Calculations on Si: silicon with 1 C, 2 O and 2 H added, structure 7d32e2 with PBEsol yield an E − E<sub>start</sub> of -0.35 eV.